Computed values

Y2Al3Si2 (C2/m), (100) surface, 5.0 Å film by PBEsol => surface energy 1.3 J m-2
Ca2MoO5 (C2), (100) surface, 8.6 Å film by LDA (remark: doubtful: it includes the strain energy of another functional's geometry) => surface energy 1.1 J m-2
Sn1 Ta8 (I4/mmm), (110) surface, 13.9 Å film by HSE06 (remark: doubtful: it includes the strain energy of another functional's geometry) => surface energy 3.1 J m-2
Ag1 Pd2 Sn2 (P-3m1), (10-10) surface, 7.8 Å film by PET-OMat-S (machine-learned potential) => surface energy 1.0 J m-2
HfB (hafnium monoboride) (Cmcm), (100) surface, 10.5 Å film by PET-OMat-S (machine-learned potential) => surface energy 2.7 J m-2
Ga1 Ge1 Ir2 La1 (P4/nmm), (100) surface, 12.6 Å film by PET-OMat-S (machine-learned potential) => surface energy 1.2 J m-2
C2 Fe1 Sc1 (P4/nmm), (100) surface, 5.0 Å film by HSE06 (remark: doubtful: it includes the strain energy of another functional's geometry) => surface energy 1.7 J m-2
ScRu2Bi (Fm-3m), (110) surface, 4.5 Å film by LDA (remark: doubtful: it includes the strain energy of another functional's geometry) => surface energy 1.6 J m-2